Calculated properties

r2SCAN+rVV10 run on cesium calcium iodide (Cs4Ca3I10) in I4/mmm finished: theoretical bandgap = 4.09 eV